Computed values

r²SCAN+rVV10//rev-vdW-DF2 run on adsorbed PF3 on Si-terminated Mo3Si(110) (remark: the same calculation in rev-vdW-DF2 missed its lab check) finished: adsorption energy (negative values indicate binding) = -1.68 eV, formation energy E_f with respect to gaseous HF, PH3 and H2 = -3.08 eV